[PBE+D3] Hg2SeTe (R3m, rhombohedral), uniaxial strain ε = -2% along [0001]: calculated E_g = 0.00 eV
[GW (G0W0@PBE)] AlN (P63/mmc): calculated E_g = 3.29 eV; vs expt.: AlN (phase not stated): band gap = 6.2 eV (extrapolated to 0 K, Varshni fit)
[HSEsol] MgSn3O4 (Pmm2): calculated E_g = 0.84 eV
[DFT-PBEsol] CrZrCN (R3m, rhombohedral), (0001) in-plane biaxial strain of -0.5% (remark: not the ground state): calculated E_g = 0.00 eV
[WC] Hf2Au (I4/mmm, tetragonal), (001) in-plane biaxial strain of +1.5%: calculated E_g = 0.00 eV
[DFT-PBE] Sn2SiC3 (Cm, monoclinic): calculated E_g = 0.00 eV
[DFT-PBE] HfTi3O8 (P2/m, monoclinic), (001) in-plane biaxial strain of -1%: calculated E_g = 1.94 eV
[DFT-PBE] La2NCl3 (Ibam, orthorhombic), (001) in-plane biaxial strain of +0.5%: calculated E_g = 3.39 eV
[DFT-HSE06] Al2PAs (P3m1, trigonal): calculated E_g = 2.33 eV
[DFT-PBE] TaNbC2 (P-6m2, hexagonal), (10-10) in-plane biaxial strain of -1.2%: calculated E_g = 0.00 eV
[HSE06@PBE] K2HN (R3m): calculated E_g = 1.66 eV
[HSE06@PBE] Zn2Ge2AsP3 (C2): calculated E_g = 1.78 eV
[DFT-HSE06] Al2SbP (P-6m2): calculated E_g = 0.00 eV
[PBE+D3] PbSnAs2 (R3m, rhombohedral): calculated E_g = 0.16 eV
[DFT-PBE] La2LuAl3O9 (Cmmm, orthorhombic), at p = 7.5 GPa: calculated E_g = 3.38 eV
[DFT-HSE06] YGaAl2N4 (Cm, monoclinic), at the lattice parameters of InGaAl2N4: calculated E_g = 3.64 eV